crystal  space group  system  theory  distance from the Co atom to its nearest neighbour, O (charge -3) [Å]  displacement of the Co atom from the lattice site (charge -3) [Å]
PbZrO3  Pbam  Co on Pb's site, on the 4g site with 4 O neighbours at a mean 2.50 Å  DFT (r2SCAN)  1.92  1.59